DFT results

Q: What does PBE0@PBE give for sphalerite-type CdSe(110) surface (4.3 Å slab)?
A: The electron affinity is 3.20 eV.
Experiment gives CdSe (hexagonal, P63mc) an electron affinity of 4.95 eV.

Task: estimate the r2SCAN result for Hg3Zn2CdS3Se3(10-10) surface (space group P31m) (12.4 Å slab).
Answer: electron affinity 4.60 eV

Q: What does PBE give for ordered Ba0.5Sr0.5F2(11-20) surface (space group R-3m) (8.6 Å slab)?
A: The electron affinity is 0.96 eV.

Q: What does revPBE give for a freestanding sheet of MoS2?
A: The electron affinity is 4.05 eV.

Q: What does rev-vdW-DF2 give for a freestanding sheet of ordered WS1.5Se0.5 (space group Cm) (2-layer)?
A: The electron affinity is 3.73 eV.

Q: What does rSCAN give for ordered Hf0.5Ti0.5O2(100) surface (space group I-4m2) (7.8 Å slab)?
A: The electron affinity is 3.89 eV.

Task: estimate the revPBE+D3(BJ) result for rock-salt CsBr(001) surface (10.8 Å slab).
Answer: electron affinity 1.10 eV

Q: What does PBE+D3(BJ) give for rutile GeO2(100) surface (space group P42/mnm) (4.5 Å slab)?
A: The electron affinity is 5.95 eV.

Task: estimate the AM05 result for TiSnO4(100) surface (space group I-4m2) (3.9 Å slab).
Answer: electron affinity 5.01 eV

Task: estimate the rSCAN result for a freestanding sheet of PtS2 (space group P-3m1) (1 layer thick).
Answer: electron affinity 4.72 eV

Q: What does PBE give for the (010) surface of Al5InN6 (space group C2/m) (13.3 Å film)?
A: The electron affinity is 4.08 eV.

Task: estimate the optB86b-vdW result for the (11-20) surface of PbCdSSe (space group R3m) (4.1 Å film).
Answer: electron affinity 3.43 eV